crystal  system  method  remark  result
Al/Cl co-substituted rutile TiO₂ (1 Ti-site Al and 1 O-site Cl per 8 f.u.)  energetically preferred among the configurations studied, no residual stress, space group No. 8 (Cm), a ≤ b (ideal rutile host axes), monodomain at 0 K with strain held fixed  DFT (PBEsol)  the same calculation in r2SCAN+rVV10 missed its lab check; the cell is polar, so this may be a frozen ferroelectric's response; undoped rutile TiO2 comes out much too soft  large-signal εr (E ∥ c, ±1 MV/cm) 82.0; induced dipole moment per unit volume at 1 MV/cm along +c or −c, whichever is dielectrically stiffer 6.85 μC/cm²; stored energy density at 1 MV/cm along c (stiffer field polarity) 3.31 J/cm³; field-induced polarization at 1 MV/cm along c (softer field polarity) 7.49 μC/cm²; stored energy density at 1 MV/cm along c (softer field polarity) 3.73 J/cm³
rutile TiO₂–SiO₂ with (100) superlattice ordering  alternating 3 and 1 cation planes, relaxed to zero stress, space group P2/m, ideal rutile axes, single-domain response at constant strain and 0 K  r2SCAN+rVV10 with PBEsol's Born charges and ε∞  this method missed its lab check; undoped rutile TiO2 comes out much too soft  cross-plane relative permittivity εr between applied fields of ±1 MV/cm 47.0; field-induced out-of-plane polarization at 1 MV/cm 4.07 μC/cm²; energy storage density (ESD) for a cross-plane field of 1 MV/cm 2.03 J/cm³
perovskite polymorph of YScO₃  stress-free Pnma structure, pseudocubic axes a ≤ b ≤ c, single domain, 0 K, constant strain  DFT (PBEsol)  not checked against measurements  large-signal εr (E ∥ c, ±1 MV/cm) 34.3; induced polarization ΔPc (E ∥ c, 1 MV/cm) 2.95 μC/cm²; ESD at 1 MV/cm along c 1.47 J/cm³
(111)-stacked superlattice of perovskite-structured SrTiO₃ and LaAlO₃  3 and 1 cation planes in turn, stress-free, space group P1, pseudocubic axes a ≤ b ≤ c, single domain at 0 K and fixed strain  r2SCAN+rVV10 with PBEsol's Born charges and ε∞  this method missed its lab check; the cell is polar, so this may be a frozen ferroelectric's response; omits the quantum motion that keeps real SrTiO3 non-polar  cross-plane relative permittivity εr between applied fields of ±1 MV/cm 70.0; polarization induced by 1 MV/cm (normal to the layers, in the stiffer sense) 5.66 μC/cm²; energy density stored at 1 MV/cm (normal to the layers, in the stiffer sense) 2.75 J/cm³; polarization induced by 1 MV/cm (normal to the layers, in the softer sense) 6.55 μC/cm²; energy density stored at 1 MV/cm (normal to the layers, in the softer sense) 3.33 J/cm³
anatase TiO₂ with 1 Ti replaced by Sn in a supercell of 8 formula units  stress-free, space group P-42m, the ideal anatase cell's axes a ≤ b, single domain at 0 K and fixed strain  DFT-LDA  the same calculation in r2SCAN+rVV10 missed its lab check  b-axis large-signal dielectric constant κ for a ±1 MV/cm field swing 48.9; induced dipole moment per unit volume along b in a 1 MV/cm field 4.24 μC/cm²; Wst (1 MV/cm, E ∥ b) 2.10 J/cm³
perovskite polymorph of LaAlO₃  (001) film coherently strained by -3% in plane, I4/mcm, pseudocubic frame with a ≤ b, monodomain at 0 K and fixed strain  r2SCAN+rVV10 with PBEsol's Born charges and ε∞  not checked against measurements  through-thickness large-signal dielectric constant κ for a ±1 MV/cm field swing 30.2; out-of-plane ΔP at 1 MV/cm 2.59 μC/cm²; stored energy density at an out-of-plane field of 1 MV/cm 1.29 J/cm³
perovskite SrTiO3 with 6 La for Sr and 6 Al for Ti in 8 formula units  one quasi-random cell, stress-free, space group Ama2, pseudocubic axes a ≤ b ≤ c, single domain at 0 K and fixed strain  r2SCAN+rVV10 with PBEsol's Born charges and ε∞  not checked against measurements; omits the quantum motion that keeps real SrTiO3 non-polar  large-signal permittivity along a over ±1 MV/cm 34.4; P_ind along a at 1 MV/cm 2.96 μC/cm²; energy-storage density W at E = 1 MV/cm (E ∥ a) 1.48 J/cm³
(Y + Mo)-doped rutile TiO₂ (8-f.u. cell, Ti sites substituted with 2 Y and 1 Mo)  Imm2 symmetry, lowest in energy of the configurations tested, zero-stress cell, axes as in ideal rutile (a ≤ b), single domain at constant strain and 0 K  DFT (PBEsol)  the same calculation in r2SCAN+rVV10 missed its lab check; the cell is polar, so this may be a frozen ferroelectric's response; undoped rutile TiO2 comes out much too soft  b-axis large-signal dielectric constant κ for a ±1 MV/cm field swing 45.3; field-induced polarization at 1 MV/cm along the b axis, for the stiffer field polarity 3.88 μC/cm²; ESD at 1 MV/cm along b (stiffer bias polarity) 1.91 J/cm³; change in polarization on applying 1 MV/cm along the softer of the ±b directions 3.96 μC/cm²; stored energy density U under an electric field of 1 MV/cm in the more polarizable sense along b 1.96 J/cm³
anatase cell of 16 TiO₂ units in which lanthanum replaces 1 of the titanium atoms and fluorine replaces 1 of the oxygen atoms  lowest arrangement found, stress-free, space group Pm, the ideal anatase cell's axes a ≤ b, single domain at 0 K and fixed strain  DFT-LDA  the same calculation in r2SCAN+rVV10 missed its lab check; the cell is polar, so this may be a frozen ferroelectric's response  large-signal permittivity along a over ±1 MV/cm 47.0; dielectric polarisation induced along a by a 1 MV cm⁻¹ field in the lower-permittivity sense 4.04 μC/cm²; energy storage density (ESD) at 1 MV/cm in the stiffer of the ±a directions 2.01 J/cm³; electric-field-induced polarisation at 1 MV/cm along the softer of the ±a directions 4.10 μC/cm²; energy storage density (ESD) at 1 MV/cm in the softer of the ±a directions 2.05 J/cm³
a (111) superlattice of perovskite SrTiO3 and CaTiO3  1 and 3 cation planes in turn, stress-free, space group P21, pseudocubic axes a ≤ b ≤ c, single domain at 0 K and fixed strain  DFT (PBEsol)  the same calculation in r2SCAN+rVV10 missed its lab check; functionals disagree on how polar it is; the cell is polar, so this may be a frozen ferroelectric's response; omits the quantum motion that keeps real SrTiO3 non-polar  cross-plane relative permittivity εr between applied fields of ±1 MV/cm 260; field-induced out-of-plane polarization at 1 MV/cm 22.93 μC/cm²; energy storage density (ESD) for a cross-plane field of 1 MV/cm 8.08 J/cm³
(Y + P)-doped rutile TiO₂ (8-f.u. cell, Ti sites substituted with 1 Y and 1 P)  lowest-energy arrangement identified, unstressed, P1, a ≤ b in the ideal rutile setting, single-domain constant-strain response at 0 K  r2SCAN+rVV10 with PBEsol's Born charges and ε∞  this method missed its lab check; the cell is polar, so this may be a frozen ferroelectric's response; undoped rutile TiO2 comes out much too soft  b-axis large-signal dielectric constant κ for a ±1 MV/cm field swing 50.2; field-induced polarization at 1 MV/cm along the b axis, for the stiffer field polarity 4.23 μC/cm²; ESD at 1 MV/cm along b (stiffer bias polarity) 2.08 J/cm³; change in polarization on applying 1 MV/cm along the softer of the ±b directions 4.48 μC/cm²; stored energy density U under an electric field of 1 MV/cm in the more polarizable sense along b 2.25 J/cm³
Sr₄Ti₃O₁₀:La,Al (RP structure, 1 La_Sr and 1 Al_Ti per 2 f.u.)  lowest arrangement found, stress-free, space group C2, the ideal Ruddlesden-Popper cell's axes a ≤ b, single domain at 0 K and fixed strain  DFT-LDA  the same calculation in r2SCAN+rVV10 missed its lab check; the soft mode is very sensitive to the pseudopotentials  large-signal permittivity along a over ±1 MV/cm 96.4; P_ind along a at 1 MV/cm 8.44 μC/cm²; energy-storage density W at E = 1 MV/cm (E ∥ a) 3.73 J/cm³